First-principles data

Fr4CuGaTe4 (I222) | r2SCAN+rVV10 | mean atomic volume 43 Å³/atom
hexagonal Ho3Mn3Fe8B4 (P6/mmm) | DFT-r2SCAN (remark: 4f moments left out) | E_AFM − EFM at the same geometry 54.3 meV per magnetic atom | change in E_AFM − EFM per 1% volume expansion 0.35 meV per magnetic atom | excess volume ΔV/V of the FM configuration over the antiparallel configuration 0.18 % | FM/AFM ratio of local magnetic moment magnitudes 1.03
tetragonal ZnIn2SnSb4 (P-421m) | r2SCAN+rVV10 | magnetic moment per atom 0.0 μB per atom
Li3Mo4O5N3 (Cm) | r2SCANh | ρ 5.78 g cm⁻³ | energy above the convex hull of competing phases 212 meV per atom
triclinic Sr2Bi3RuO12 (P-1) | DFT-HSE06 | theoretical minimum vertical gap between the valence and conduction bands 1.29 eV
LiMn2FeO4 (I-42m) | r2SCAN+U | K0 100 GPa
rhombohedral Y2IrSe5 (R-3m) | r2SCAN+rVV10 | ρ 6.24 g cm⁻³ | energy above the convex hull of competing phases 190 meV per atom | cohesive energy 5.06 eV/atom | DOS(EF) 0.39 per eV per atom
Be7B2C3 (R3m) | DFT-HSE06 | theoretical minimum vertical gap between the valence and conduction bands 3.37 eV
orthorhombic Co3Ni4Pt (Pmmm), (111) slab | DFT-r2SCAN | work function 4.6 eV
hexagonal Fe6AlSn (P-6m2) | DFT-r2SCAN | ρ 7.58 g cm⁻³ | energy above the convex hull of competing phases 90 meV per atom | cohesive energy 4.37 eV/atom | DOS(EF) 0.44 per eV per atom
SnRu2Se4 (P1) | r2SCAN+rVV10 | E_form -0.3 eV/atom
tetragonal Bi3O2S2Cl (I4mm) | r2SCAN+rVV10 | mean atomic volume 21 Å³/atom
chalcopyrite lithium gallium ditelluride | an optimally tuned hybrid (PBE-based) | tuned fraction of short-range exact exchange 35.0 % | WF spread Ω for the orbital used to tune the hybrid 2.89 Å²
monoclinic GeV2Se5 (Pm) | r2SCAN+rVV10 (remark: the magnetic order is undecided) | highest magnetic moment on any atom 2.05 μ_B | saturation magnetization 0.26 T | modulus of the electron spin polarization P(EF) 82 % | energy of the lowest non-ferromagnetic order relative to the ferromagnetic state 0.0 meV per magnetic atom
tetragonal triuranium silicide (U3Si) (I4/mmm) | DFT-PBEsol | ρ 16.76 g cm⁻³ | energy above the convex hull of competing phases 8 meV per atom | DOS(EF) 2.05 per eV per atom; vs experimental value: U3Si (I4/mcm): density 15.6 g/cm³
hexagonal ScMgCBr (P63mc), (0001) slab | DFT-r2SCAN (remark: may be polar) | γ_surf 0.6 J/m^2
orthorhombic Rh5As4P (Pnma) | r2SCAN+rVV10 | theoretical band-gap energy 0.0 eV
Sr2Zn2SiN4 (Ccce) | DFT-r2SCAN | ρ 5.43 g cm⁻³ | energy above the convex hull of competing phases 82 meV per atom | cohesive energy 4.15 eV/atom
rock-salt barium monosulfide | DFT-r2SCAN | G-modulus 25.9 GPa | tensile modulus 65.1 GPa
monoclinic Pt2Au2IrO5 (Pm) | DFT-r2SCAN | mean atomic volume 12 Å³/atom
tetragonal Cu8NiTa10F60 (I4/m) | r2SCAN+U | mean atomic volume 24 Å³/atom
monoclinic Mn3ZrS5 (C2/m) | r2SCAN+rVV10 | theoretical band-gap energy 0.3 eV
FeSi-type chromium monogermanide | DFT-PBEsol | magnetic moment per atom 0.4 μB per atom
orthorhombic La2TcC2 (Pnma) | DFT-r2SCAN | E_form -0.3 eV/atom